Simulation summary

hexagonal Rh$_{6}$CaBaGe$_{4}$ in P6/mmm, no. 191 by MS-B86bl → formation enthalpy -0.71 eV per atom
monoclinic Sn$_{3}$Ag$_{8}$ in C2/m, no. 12 by PET-MAD-S 1.6 (machine-learned potential) → formation enthalpy 0.05 eV per atom
monoclinic Zr$_{2}$LaKO$_{6}$ in C2/m, no. 12 by r2SCAN meta-GGA → formation enthalpy -3.39 eV per atom
monoclinic BaN$_{3}$Cl in P2$_{1}$/m, no. 11 by HSE06 hybrid DFT → formation enthalpy -0.92 eV per atom
cubic Sn$_{7}$C in P-43m, no. 215 by vdW-DF-cx → formation enthalpy 0.38 eV per atom
orthorhombic Zn$_{2}$Au$_{2}$Ti in Cmcm, no. 63 by r2SCAN-L (remark: doubtful: it includes the strain energy of another functional's geometry) → formation enthalpy -0.24 eV per atom
rhombohedral CrInO$_{3}$ in R-3, no. 148 by r2SCAN meta-GGA → formation enthalpy -2.09 eV per atom
VNi5 in C2/m by r2SCAN meta-GGA → formation enthalpy -0.13 eV per atom